{"compound": "Co", "space_group": "Fm-3m", "expt.": "saturation moment per atom 1.7 μB (fcc, bulk phase value)", "method": "r2SCAN meta-GGA", "net magnetic moment [μB/atom]": 1.85}
{"compound": "tetragonal Ca₂FeSnO₆", "space_group": "P4/mmm", "system": "same cell size and shape as Sr₂FeSnO₆", "method": "DFT-LDA", "net magnetic moment [μB/atom]": 0.34}